CeAg3Bi2 (P-3m1) was studied in GGA-PBEsol, where its atomic volume equals 23.5 Å3/atom. Ni3AgIn4 (Im-3m) was studied in AM05, where its atomic volume equals 16.2 Å3/atom.